Simulation summary

r2SCAN ΔSCF on r2SCAN+rVV10 geometries run on TiN(100) (clean surface), surface N atom (bonded to 5 Ti, and to Hf of the adsorbate; 0.2 Å above the adsorbate-free surface's top heavy atom) beside the adsorbed product of the step Hf(NEtMe)4 → Hf(NEtMe)3* + NEtMe*, adsorbed at an areal density of 0.86/nm² (remark: its lab check passed, but had no case like this; the product may have lower forms) finished: initial-state part of the N 1s shift (relative to the substrate's own line) = 0.21 eV
r2SCAN ΔSCF on r2SCAN+rVV10 geometries run on adsorbate-free Ir (111) facet, N atom (in C6H18N3Sn; bonded to 2 C and Sn) of reacted Sn(NMe2)4 (split into C6H18N3Sn (on Ir) and C2H6N (on Ir)), adsorbed at an areal density of 0.98/nm² (remark: not checked against measurements; other products may be lower) finished: initial-state part of the N 1s shift (relative to N bonded to 2 C and Sn in gaseous Sn(NMe2)4, after adding the adsorbate-free surface's work function) = 2.03 eV
r2SCAN ΔSCF on r2SCAN+rVV10 geometries run on RuAl(110) (clean surface), N atom (bonded to 2 C and Zr; N-C 1.45 Å, N-Zr 2.12 Å) of intact adsorbed Zr(NMe2)4, adsorbed at an areal density of 1.00/nm² (remark: not checked against measurements) finished: initial-state part of the N 1s shift (relative to N bonded to 2 C and Zr in gaseous Zr(NMe2)4, after adding the adsorbate-free surface's work function) = 1.23 eV
r2SCAN ΔSCF on r2SCAN+rVV10 geometries run on bare CoSi2(111), ending in a Si-Co-Si trilayer, N atom (bonded to 2 C and Zr) of intact adsorbed Zr(NMe2)4, coverage 0.91 per nm² (remark: not checked against measurements) finished: initial-state part of the N 1s shift (relative to N bonded to 2 C and Zr in gaseous Zr(NMe2)4, after adding the adsorbate-free surface's work function) = 2.16 eV